DFT results

1. AgIn in C2/m, #12, +3% biaxial (001) strain at constant perpendicular cell length: DFT (LDA) (remark: without LO-TO splitting) top optical phonon 151 cm⁻¹